{"formula": "LiRh2Zn3", "sg": "Cmmm, #65", "xc": "r2SCAN+rVV10", "magnetic moment per atom [μ_B/atom]": 0.00}
{"formula": "LaIn4", "sg": "Cmmm, #65", "xc": "r2SCAN+rVV10", "mean atomic volume [Å3/atom]": 26.4}
{"formula": "MgZn3S4", "sg": "P-43m, #215", "case": "(100) surface", "xc": "the study of adsorption in HSE06 (starting from r2SCAN's structures)", "CO adsorption energy (HSE06) [eV]": -0.14}
{"formula": "Sc3Sb2S", "sg": "Immm, #71", "xc": "r2SCAN", "elastic shear modulus [GPa]": 48, "Young's modulus E [GPa]": 119}